DFT results

When the reaction Se-Se + HBr → Se-Br + H-Se of one molecule with one Se-Se bond in amorphous GeSe2 (at one 2.36 Å bond picked as typical, with the attacked Se bonded to 1 Ge and 1 Se, and the leaving Se to 1 Se and 1 Ge at an angle of 101° to the bond) is calculated with transition-state theory on r2SCAN+rVV10 (remark: not checked against measurements; a learned potential made the glass; other bonds change too; no tunnelling or back reaction), the log10 prefactor (s⁻¹, incl. ZPE term, 25 °C) is 12.2, the log10 of the reaction rate constant k in s⁻¹ at 400 °C, starting from the molecular precursor state beside the bond is 2.3, the log10 per-bond rate (s⁻¹, equilibrated with 1 bar of gas, 400 °C) is -3.0, the log10 prefactor (s⁻¹, incl. ZPE term, 400 °C) is 12.0, the log10 of the reaction rate constant k in s⁻¹ at 900 °C, starting from the molecular precursor state beside the bond is 6.4 and the log10 per-bond rate (s⁻¹, equilibrated with 1 bar of gas, 900 °C) is 0.6.
We ran transition-state theory on r2SCAN+rVV10 on the reaction Si-O + HCl → Si-Cl + H-O of one molecule with one Si-O bond in amorphous La2Si2O7 (at one 1.69 Å bond picked as typical, with the attacked Si bonded to 4 O, and the leaving O to 2 Si and 1 La at angles of 90° and 135° to the bond) (remark: not checked against measurements; a learned potential made the glass; other bonds change too; the highest of 3 saddles; includes the molecule's move from another atom, where it may react more easily; leaves out any barrier to the bond's final parting; no tunnelling or back reaction) and found that its log10 prefactor (s⁻¹, incl. ZPE term, 25 °C) is 13.0, its log10 prefactor (s⁻¹, incl. ZPE term, 400 °C) is 13.1 and its log10 prefactor (s⁻¹, incl. ZPE term, 900 °C) is 13.2.
When the reaction Si-O + HBr → Si-Br + H-O of one molecule with one Si-O bond in amorphous SiOCN with 11 at.% H (Si₄₀O₄₀N₁₈C₁₀H₁₄ model) (at one 1.62 Å bond picked as typical, with the attacked Si bonded to 3 O and 1 N, and the leaving O to 2 Si at an angle of 120° to the bond) is calculated with transition-state theory on r2SCAN+rVV10 (remark: not checked against measurements; the glass is a bond-switching model; the highest of 2 saddles; the attacked bond doesn't fully break; the search may have missed a lower form; no tunnelling or back reaction), the log10 prefactor (s⁻¹, incl. ZPE term, 25 °C) is 12.4, the log10 of the reaction rate constant k in s⁻¹ at 400 °C, starting from the molecular precursor state beside the bond is -9.7, the log10 per-bond rate (s⁻¹, equilibrated with 1 bar of gas, 400 °C) is -13.7, the log10 prefactor (s⁻¹, incl. ZPE term, 400 °C) is 12.3, the log10 of the reaction rate constant k in s⁻¹ at 900 °C, starting from the molecular precursor state beside the bond is -0.4 and the log10 per-bond rate (s⁻¹, equilibrated with 1 bar of gas, 900 °C) is -5.5.
When the reaction Se-Se + H2O → Se-OH + H-Se of one molecule with one Se-Se bond in As₂Se₃ in non-crystalline form (at one 2.37 Å bond picked as typical, with the attacked Se bonded to 1 Se and 1 As, and the leaving Se to 1 Se and 1 As at an angle of 101° to the bond) is calculated with transition-state theory on r2SCAN+rVV10 (remark: not checked against measurements; a learned potential made the glass; no tunnelling or back reaction), the log10 prefactor (s⁻¹, incl. ZPE term, 25 °C) is 14.4, the log10 of the reaction rate constant k in s⁻¹ at 400 °C, starting from the molecular precursor state beside the bond is 0.1, the log10 per-bond rate (s⁻¹, equilibrated with 1 bar of gas, 400 °C) is -5.3, the log10 prefactor (s⁻¹, incl. ZPE term, 400 °C) is 13.0, the log10 of the reaction rate constant k in s⁻¹ at 900 °C, starting from the molecular precursor state beside the bond is 5.2 and the log10 per-bond rate (s⁻¹, equilibrated with 1 bar of gas, 900 °C) is -0.7.
When the reaction P=O + HCl → P(Cl)-OH of one molecule with one P=O bond in borophosphosilicate glass (Si₂₈B₆P₄O₇₅, B:P:Si = 3:2:14) (at one 1.45 Å bond picked for a low transition state and for a low product, with the attacked P bonded to 4 O, and the double bond's O to 1 P) is calculated with transition-state theory on r2SCAN+rVV10 (remark: not checked against measurements; the glass is a bond-switching model; no tunnelling or back reaction), the log10 prefactor (s⁻¹, incl. ZPE term, 900 °C) is 12.6.
We ran transition-state theory on r2SCAN+rVV10 on the reaction Si-CH3 + H2S → Si-SH + CH4 of one molecule with one Si-CH3 bond in amorphous carbon-doped silicon oxide (SiCOH) with a methyl/Si molar ratio of unity (represented by Si₂₂C₂₂O₃₃H₆₆) (at one 1.84 Å bond picked as typical, with the attacked Si bonded to O at 1.63, O at 1.63, O at 1.63 and C at 1.84 Å, and the leaving C to 3 H and 1 Si at angles of 111°, 111° and 111° to the bond) (remark: not checked against measurements; the glass is a bond-switching model; no tunnelling or back reaction) and found that its log10 prefactor (s⁻¹, incl. ZPE term, 900 °C) is 11.6.
We ran transition-state theory on r2SCAN+rVV10 on the reaction Si-C + CH3OH → Si-OCH3 + H-C of one molecule with one Si-C bond in amorphous silicon oxycarbide with 9% C and no H (modelled as Si42C10O64) (at one 1.97 Å bond picked for a low product, with the attacked Si bonded to 3 O and 1 C, and the leaving C to 4 Si at angles of 100°, 110° and 111° to the bond) (remark: not checked against measurements; the glass is a bond-switching model; other bonds change too; the highest of 3 saddles; the H passes by way of another atom; a higher saddle may lie on the way; no tunnelling or back reaction) and found that its log10 prefactor (s⁻¹, incl. ZPE term, 25 °C) is 13.4, its log10 of the reaction rate constant k in s⁻¹ at 400 °C, starting from the molecular precursor state beside the bond is 0.6, its log10 per-bond rate (s⁻¹, equilibrated with 1 bar of gas, 400 °C) is -3.6, its log10 prefactor (s⁻¹, incl. ZPE term, 400 °C) is 12.6, its log10 of the reaction rate constant k in s⁻¹ at 900 °C, starting from the molecular precursor state beside the bond is 5.4 and its log10 per-bond rate (s⁻¹, equilibrated with 1 bar of gas, 900 °C) is -0.3.
When the reaction Al-O + HBr → Al-Br + H-O of one molecule with one Al-O bond in Al₂SiO₅ in non-crystalline form (at one 1.92 Å bond picked for a low transition state and for a low product, with the attacked Al bonded to 5 O, and the leaving O to 3 Al at angles of 124° and 127° to the bond) is calculated with transition-state theory on r2SCAN+rVV10 (remark: not checked against measurements; a learned potential made the glass; no tunnelling or back reaction), the log10 prefactor (s⁻¹, incl. ZPE term, 25 °C) is 13.1, the log10 prefactor (s⁻¹, incl. ZPE term, 400 °C) is 12.9 and the log10 prefactor (s⁻¹, incl. ZPE term, 900 °C) is 12.9.
We ran transition-state theory on r2SCAN+rVV10 on the reaction Ge-Ge + H2O → Ge-OH + H-Ge of one molecule with one Ge-Ge bond in GeSe in non-crystalline form (at one 2.5 Å bond picked as typical, with the attacked Ge bonded to 2 Se and 2 Ge, and the leaving Ge to 2 Se and 2 Ge at angles of 92°, 99° and 144° to the bond) (remark: not checked against measurements; a learned potential made the glass; no tunnelling or back reaction) and found that its log10 prefactor (s⁻¹, incl. ZPE term, 25 °C) is 14.4, its log10 of the reaction rate constant k in s⁻¹ at 400 °C, starting from the molecular precursor state beside the bond is -2.8, its log10 per-bond rate (s⁻¹, equilibrated with 1 bar of gas, 400 °C) is -6.3, its log10 prefactor (s⁻¹, incl. ZPE term, 400 °C) is 13.0, its log10 of the reaction rate constant k in s⁻¹ at 900 °C, starting from the molecular precursor state beside the bond is 3.5 and its log10 per-bond rate (s⁻¹, equilibrated with 1 bar of gas, 900 °C) is -1.3.
When the reaction Ti-O + H2 → Ti-H + H-O of one molecule with one Ti-O bond in amorphous SrTiO3 (at one 1.84 Å bond picked for a low product, with the attacked Ti bonded to 5 O, and the leaving O to 1 Ti and 4 Sr at angles of 89°, 95°, 105° and 159° to the bond) is calculated with transition-state theory on r2SCAN+rVV10 (remark: not checked against measurements; a learned potential made the glass; other bonds change too; reducing the cations instead may be far more favourable; includes the molecule's move from another atom, where it may react more easily; the attacked bond doesn't fully break; no tunnelling or back reaction), the log10 prefactor (s⁻¹, incl. ZPE term, 25 °C) is 13.4, the log10 prefactor (s⁻¹, incl. ZPE term, 400 °C) is 13.0 and the log10 prefactor (s⁻¹, incl. ZPE term, 900 °C) is 12.8.
We ran transition-state theory on r2SCAN+rVV10 on the reaction Si-N + H2 → Si-H + H-N of one molecule with one Si-N bond in hydrogenated amorphous silicon carbonitride (SiCN:H) with 21% H (modelled as Si46N32C26H28) (at one 1.79 Å bond picked as typical, with the attacked Si bonded to 4 N, and the leaving N to 3 Si at angles of 115° and 124° to the bond) (remark: not checked against measurements; the glass is a bond-switching model; no tunnelling or back reaction) and found that its log10 prefactor (s⁻¹, incl. ZPE term, 25 °C) is 13.2, its log10 prefactor (s⁻¹, incl. ZPE term, 400 °C) is 12.8 and its log10 prefactor (s⁻¹, incl. ZPE term, 900 °C) is 12.6.
We ran transition-state theory on r2SCAN+rVV10 on the reaction Si-O + CH3OH → Si-OCH3 + H-O of one molecule with one Si-O bond in Si₂N₂O in non-crystalline form (at one 1.61 Å bond picked as typical, with the attacked Si bonded to 3 O and 1 N, and the leaving O to 2 Si at an angle of 114° to the bond) (remark: not checked against measurements; a learned potential made the glass; the attacked bond doesn't fully break; no tunnelling or back reaction) and found that its log10 prefactor (s⁻¹, incl. ZPE term, 25 °C) is 14.3, its log10 of the reaction rate constant k in s⁻¹ at 400 °C, starting from the molecular precursor state beside the bond is -2.0, its log10 per-bond rate (s⁻¹, equilibrated with 1 bar of gas, 400 °C) is -24.6, its log10 prefactor (s⁻¹, incl. ZPE term, 400 °C) is 13.6, its log10 of the reaction rate constant k in s⁻¹ at 900 °C, starting from the molecular precursor state beside the bond is 4.5 and its log10 per-bond rate (s⁻¹, equilibrated with 1 bar of gas, 900 °C) is -12.8.
We ran transition-state theory on r2SCAN+rVV10 on the reaction Nb-O + H2S → Nb-SH + H-O of one molecule with one Nb-O bond in Nb₂O₅ in non-crystalline form (at one 3.39 Å bond picked for a low transition state, with the attacked Nb bonded to 5 O, and the leaving O to 2 Nb at angles of 113° and 134° to the bond) (remark: not checked against measurements; a learned potential made the glass; other bonds change too; rough, as the saddle's unstable mode wasn't resolved; the attacked bond doesn't fully break; a higher saddle may lie on the way; no tunnelling or back reaction) and found that its log10 prefactor (s⁻¹, incl. ZPE term, 25 °C) is 13.7, its log10 prefactor (s⁻¹, incl. ZPE term, 400 °C) is 13.2 and its log10 prefactor (s⁻¹, incl. ZPE term, 900 °C) is 13.0.
When the reaction Si-O + CH3OH → Si-OCH3 + H-O of one molecule with one Si-O bond in amorphous organosilicate dielectric (SiCOH) averaging 0.33 methyl groups per silicon atom (simulated as Si₃₀C₁₀O₅₅H₃₀) (at one 1.64 Å bond picked as typical, with the attacked Si bonded to 3 O and 1 C, and the leaving O to 2 Si at an angle of 132° to the bond) is calculated with transition-state theory on r2SCAN+rVV10 (remark: not checked against measurements; the glass is a bond-switching model; no tunnelling or back reaction), the log10 prefactor (s⁻¹, incl. ZPE term, 900 °C) is 11.8.
When the reaction Si-O + H2 → Si-H + H-O of one molecule with one Si-O bond in a-SiOₓ (x = 1.5, Si₄₄O₆₆ model) (at one 1.63 Å bond picked as typical, with the attacked Si bonded to 3 O and 1 Si, and the leaving O to 2 Si at an angle of 146° to the bond) is calculated with transition-state theory on r2SCAN+rVV10 (remark: not checked against measurements; the glass is a bond-switching model; no tunnelling or back reaction), the log10 prefactor (s⁻¹, incl. ZPE term, 900 °C) is 9.8.
When the reaction Si-O + NH3 → Si-NH2 + H-O of one molecule with one Si-O bond in borosilicate glass with an atomic ratio B:Si = 4:15 (modeled as Si₃₀B₈O₇₂) (at one 1.61 Å bond picked as typical, with the attacked Si bonded to 4 O, and the leaving O to 2 Si at an angle of 144° to the bond) is calculated with transition-state theory on r2SCAN+rVV10 (remark: not checked against measurements; the glass is a bond-switching model; no tunnelling or back reaction), the log10 prefactor (s⁻¹, incl. ZPE term, 900 °C) is 9.9.
When the reaction Sn-O + H2 → Sn-H + H-O of one molecule with one Sn-O bond in ZnSnO₃ in non-crystalline form (at one 2.09 Å bond picked as typical, with the attacked Sn bonded to 6 O, and the leaving O to 2 Sn and 1 Zn at angles of 98° and 108° to the bond) is calculated with transition-state theory on r2SCAN+rVV10 (remark: not checked against measurements; a learned potential made the glass; other bonds change too; reducing the cations instead may be far more favourable; no tunnelling or back reaction), the log10 prefactor (s⁻¹, incl. ZPE term, 25 °C) is 14.0, the log10 prefactor (s⁻¹, incl. ZPE term, 400 °C) is 13.4 and the log10 prefactor (s⁻¹, incl. ZPE term, 900 °C) is 13.2.
We ran transition-state theory on r2SCAN+rVV10 on the reaction Si-O + HBr → Si-Br + H-O of one molecule with one Si-O bond in a-SiO₂ with OH:Si = 1:6 (Si₃₆O₇₅H₆ cell) (at one 1.61 Å bond picked as typical, with the attacked Si bonded to 4 O, and the leaving O to 2 Si at an angle of 170° to the bond) (remark: not checked against measurements; the glass is a bond-switching model; rough, as the saddle's unstable mode wasn't resolved; the attacked bond doesn't fully break; a higher saddle may lie on the way; no tunnelling or back reaction) and found that its log10 prefactor (s⁻¹, incl. ZPE term, 900 °C) is 11.3.